First-principles data

At the PBEsol+DMFT level, a two-dimensional crystal of MoVSeTe3 [C2/m, No. 12] (2L) shows a calculated band gap of 0.00 eV. According to MACE-MPA-0 (machine-learned potential), a neutral nitrogen vacancy defect (site 3 of 4) in ordered Sc0.875Al0.125N [Pmmm, No. 47] (32-atom supercell, referenced to the pure elements) has a formation energy of 3.52 eV. At the HSE12s level, the (100) surface of Li4OBr2 [I4/mmm] (3.9 Å film) shows an ionization energy of 6.89 eV. At the DFT (PBEsol) level, bismuth on the selenium site (site 1 of 4) in Mg3Cd3Se4Te2 [P3m1, No. 156] (1 in every 16 substituted) (remark: doubtful: the moment doesn't fit the electron count, so bands are partly filled on this k-mesh) shows a net spin moment of the cell of 0.556 μB and a largest spin moment on one atom of 0.141 μB. According to DFT (r2SCAN), the (010) Fe5As surface [Cmmm, No. 65] (thickness t = 11.8 Å) has a density of states within about 0.2 eV of the Fermi level of 0.712 states/eV per atom, a spin polarisation near the Fermi level of -44.28 % and a largest spin moment on one atom of 3.091 μB. According to hybrid DFT (HSE06), the (100) MnZn2N3 surface [Cmc2_1, No. 36] (thickness t = 14.1 Å) (remark: not the ground state) has a calculated band gap of 0.98 eV. According to hybrid DFT (HSE06), Ga4AlSb5 [I-4m2] has a calculated widest gap near the Fermi level of 0.957 eV and a calculated gap between filled and empty levels of 0.957 eV. As measured, Al0.2Ga0.8Sb (alloy, F-43m) has a band gap of 0.94 eV (300 K, cast ingot, p-type 8.6e17 to 2.8e18 cm-3, optical). According to DFT (r2SCAN), the (100) antiperovskite Cr3NAs surface (thickness t = 7.9 Å) (remark: doubtful: the cells may be in different spin or electronic states, so their differences needn't come from the stated change) has a magnetic moment of 0.74 μB per atom. According to DFT (r2SCAN), ordered YPt2In0.5Ga1.5 [P-4m2, No. 115] has a lattice constant a of 4.103 Å and a lattice constant c of 11.26 Å. At the DFT (PBEsol) level, a (11-20)-oriented film of ordered Mg0.25Cd0.5Hg0.25Te (approx. thickness 9 Å, S instead of the outermost Te) shows an ionization energy of 5.50 eV. According to HSE03, neutral antisite cobalt on the ruthenium sublattice (site 3 of 3) in Y2Ru3CoSi4 [P-4m2, No. 115] (30 atoms per supercell) has a density of states within about 0.4 eV of the Fermi level of 0.340 states/eV per atom. At the DFT (r2SCAN) level, zirconium on the titanium site (site 2 of 2) in beta-Bi2Ti4O11 (1 in every 8 substituted) (remark: doubtful: it includes the strain energy of another functional's geometry) shows a substitution energy of -0.71 eV. At the PBEsol+SOC level, chromium on the vanadium site in Mg3VO4 [Pm-3m, No. 221] (1 in every 4 substituted) shows a net spin moment of the cell of 0.997 μB, a largest spin moment on one atom of 3.413 μB and a largest orbital moment on one atom, in size of 0.036 μB. At the r2SCAN+D3(BJ) level, rhenium on the magnesium site in MgSiO3 post-perovskite [Cmcm, No. 63] (dopant: Re, 16.7%) shows a calculated widest gap near the Fermi level of 2.768 eV and a calculated gap between filled and empty levels of 0.970 eV. In the lab, undoped MgSiO3 (enstatite, Pbca) shows a band gap of 8.8 eV (300 K, normal-incidence specular reflectance). At the AM05 level, the (11-20) CsIF6 surface [R-3, No. 148] (thickness t = 16.2 Å) shows an electron affinity of 3.35 eV. At the r2SCAN+rVV10 level, the (100) LiFeO3 surface [Pnna, No. 52] (thickness t = 4.8 Å) (remark: not the ground state) shows a magnetic moment of 0.60 μB per atom.